Task: estimate the B3LYP-D4/C-PCM result for the first intermediate in the aqueous cleavage of the Si-O bond of SiF-O at a corner of the prism Si6O9, on the edge between its two triangles, whose other corners bear H (a cluster model of SiO2) by water (helped by H3PO4) (3 further explicit waters, etchant at 1 mol/L, associative path; at this point: adduct).
Answer: d(Si–O) for the bond to the leaving group 1.647 Å

Q: What does B3LYP-D4/C-PCM give for aqueous Si(CH3)2-O in the ring Si(CH3)2O(SiH2O) (before any attack on the bond shown by the dash)?
A: The d(Si–O) for the bond to the leaving group is 1.710 Å.